Calculated properties

DFT-r2SCAN run on cubic MgRb6Br8 (space group Fm-3m), (1 0 0) face finished: E_surf = 0.11 J m⁻²
DFT-r2SCAN run on trigonal Ni4Co4Fe (space group P-3m1), (01-12) face finished: E_surf = 2.35 J m⁻²
r²SCAN+rVV10 run on MgZnTe2 (space group P-4m2), (100) surface finished: E_surf = 0.44 J m⁻²
DFT-r2SCAN run on tetragonal Fe5ZrSi3 (space group P4/mmm), (0 0 1) face finished: E_surf = 2.21 J m⁻²
r²SCAN+rVV10 run on monoclinic Sn2Zn2As3P (space group C2), (3 1 0) face finished: E_surf = 0.91 J m⁻²
r²SCAN+rVV10 run on Hg3Te2Br2 (space group I213), (301) surface finished: E_surf = 0.37 J m⁻²
r²SCAN+rVV10 run on P2Cl4 (space group P21/c), (10-1) surface finished: E_surf = 0.12 J m⁻²
DFT-r2SCAN run on orthorhombic Pb2RhNa (space group Cmcm), (1 7 0) face finished: E_surf = 0.50 J m⁻²
r²SCAN+rVV10 run on monoclinic Sb4As2Se3 (space group C2/m), (2 0 -3) face finished: E_surf = 0.29 J m⁻²
DFT-r2SCAN run on orthorhombic CoFe5 (space group Cmmm), (1 5 0) face finished: E_surf = 2.66 J m⁻²
DFT-r2SCAN run on cubic cesium hexafluorocobaltate(IV) (Cs2CoF6) (space group Fm-3m), (5 5 1) face, non-spin-polarized finished: E_surf = 0.18 J m⁻²
DFT-r2SCAN run on rhombohedral AlFe4Si3 (space group R3), (3-1-21) face finished: E_surf = 2.05 J m⁻²